Ti4Si3Pd (P4/mmm, #123) was studied in PBEsol, where its energy of formation equals -0.66 eV per atom.